Within DFT (r2SCAN), Sr6IrO (P-31m) (+1.6% uniaxial strain along [0001]) is found to have a mean density of states in a window of roughly ±0.2 eV centred on E$_{F}$ of 0.634 states/eV per atom, an elastic strain energy of 1.960 meV per atom and a uniaxial stress (+ tensile, − compressive) of 0.943 GPa. Within SCAN, Al$_{2}$As$_{3}$In$_{2}$N (Amm2) (+2.25% [100]/[001] shear strain) (remark: doubtful: the average over energy may be far from the value at the Fermi level itself, and can even change the other way) is found to have a mean density of states in a window of roughly ±0.2 eV centred on E$_{F}$ of 0.105 states/eV per atom. Within DFT (LDA), CdCu (P4/mmm) is found to have a mean density of states in a window of roughly ±0.2 eV centred on E$_{F}$ of 0.253 states/eV per atom and a mean carrier speed at the Fermi energy of 13.87 10⁵ m/s. SeSnTeZn (Amm2) was studied in rVV10, where its mean density of states in a window of roughly ±0.2 eV centred on E$_{F}$ equals 0.459 states/eV per atom and its mean carrier speed at the Fermi energy equals 6.104 10⁵ m/s. CoInSn (P4mm) (pressurized to 4 GPa) was studied in DFT-PBEsol, where its mean density of states in a window of roughly ±0.2 eV centred on E$_{F}$ equals 0.581 states/eV per atom, its spin polarization near the Fermi level equals -15.29 % and its largest atomic spin magnetic moment equals 0.564 μB. Fe3Al (Fm-3m) (-0.75% uniaxial strain along [110]) was studied in HSEsol, where its mean density of states in a window of roughly ±0.2 eV centred on E$_{F}$ equals 0.510 states/eV per atom, its spin polarization near the Fermi level equals -53.51 % and its largest atomic spin magnetic moment equals 2.881 μB. Experimentally, unstrained Fe3Al (D03, Fm-3m) has an ordered moment of 1.46 μB (for Fe, Fe1 site). Mo$_{4}$TaW$_{4}$ (I4/mmm) was studied in optB88-vdW, where its mean density of states in a window of roughly ±0.2 eV centred on E$_{F}$ equals 0.490 states/eV per atom. Within DFT-PBEsol, Bi$_{2}$Zn (P-3m1) (remark: doubtful) is found to have a mean density of states in a window of roughly ±0.2 eV centred on E$_{F}$ of 0.493 states/eV per atom.